Calculated properties

Within harmonic transition-state theory on rev-vdW-DF2, the decomposition SiH₃CH₃* → CH₃* + SiH₃* at 0.6 iPr-dad nm⁻² precoverage on Ni/Si-terminated NiSi(111) (1.54 nm² cell, iPr-dad: 1,4-diisopropyl-1,4-diazabutadiene) (remark: this method missed its lab check on clean surfaces' barriers; a lower path, on which other bonds change too, may exist) is found to have a log10 kb (s⁻¹ per site, unit coverages) at 300 °C of -13.1 and a log10 of the probability of reaction per impinging gas molecule at 300 °C, provided the layer does not block it of -14.9.

Within harmonic transition-state theory on RPBE//rev-vdW-DF2, the ALD surface step Si₂H₆* + F* → SiH₃SiH₂* + HF* on Mo(321) with 10.8 nm⁻² of preadsorbed F (periodic surface cell of 1.11 square nanometres) (remark: an adsorbed state may be short-lived; the barrier may be far too high, as the path may not begin at the reactant's lowest pose) is found to have a log10 kb (s⁻¹ per site, unit coverages) at 300 °C of -1.3.

the reaction Ir(EtCp)(chd)* + O* → Ir(cyclo[C(CH2CH2)CHCHCHCH])(chd)* + OH* on Ir(100) (chd: 1,3-cyclohexadiene) was studied in harmonic transition-state theory on RPBE//rev-vdW-DF2 (remark: an adsorbate's ring lies on the surface, and has nearly left its metal), where its log10 kb (s⁻¹ per site, unit coverages) at 300 °C equals -20.9.

the reaction Ru(PhEt)(chd)* → Ru(chd)* + PhEt* on Ru(10-11) (PhEt: ethylbenzene, chd: 1,3-cyclohexadiene) was studied in harmonic transition-state theory on rev-vdW-DF2 (remark: this method missed its lab check on barriers; an adsorbate's ring lies on the surface, and has nearly left its metal; the path may rise further; only an estimate, as no saddle converged), where its log10 kb (s⁻¹ per site, unit coverages) at 300 °C equals -21.8.

the reaction HCOOH* → HCO* + OH* on Rh(211) precovered with 5.6 Cl per nm² (1.07 nm² cell) was studied in harmonic transition-state theory on RPBE//rev-vdW-DF2 (remark: the barrier may be too high, as the path starts above the reactants' lowest state; the layer rearranges into a higher form than its reference, and a lower one may exist), where its log10 kb (s⁻¹ per site, unit coverages) at 300 °C equals 5.4 and its log10 of the probability of reaction per impinging gas molecule at 300 °C, provided the layer does not block it equals -18.8.